DFT results

zinc blende GaAs (#216), carbon in an interstitial position (C_i), q = +1, C2v | HSE06 at r2SCAN's lattice | defect bond length d_C-Ga from a single-k-point calculation in the 64-site supercell: 1.887 angstrom